* hexagonal Ni7Pt2 (#189): HSE (remark: doubtful: the cell isn't fully relaxed) mean atomic volume 13.0 Å3/atom
* monoclinic C6H9N3S2 (#4): HSE06+D3(BJ) mean atomic volume 11.7 Å3/atom
* tetragonal LaIrGe3 (#107): r²SCAN mean atomic volume 20.0 Å3/atom
* HfTiCl6 (Fm-3m): GGA-PBEsol mean atomic volume 28.9 Å3/atom